Simulation summary

At the DD-PBE0 on HSE06 geometries level, Fe_Ga–As_N in wurtzite gallium nitride in P63mc (charge 0, spin 5/2, about C3v symmetry, nucleus: Ga with 4 N at 1.93 to 1.97 Å, 2.89 Å from the atom with the most spin, mean of 3 alike) shows a ⁶⁹Ga nuclear quadrupole coupling eQV_zz/h of -7.85 MHz and a net spin within the atom's Voronoi cell of 0.007 electrons.
According to HSE, H_i–Li_Ga in beta-gallium oxide (charge 0, spin 1/2, on the Ga site with 4 O at a mean 1.84 Å, about C1 symmetry, nucleus: Ga with 4 O at 1.82 to 1.86 Å, 3.3 Å from the atom with the most spin) has a ⁶⁹Ga nuclear quadrupole coupling eQV_zz/h of 17.1 MHz, an electric field gradient asymmetry parameter of 0.68, a net spin within the atom's Voronoi cell of -0.002 electrons, an integrated s spin density inside the atomic PAW sphere of -0.001 electrons, a PAW-sphere p spin population of the atom of -0.002 electrons and a d-projected spin magnetization within the atom's PAW sphere of 0.001 electrons.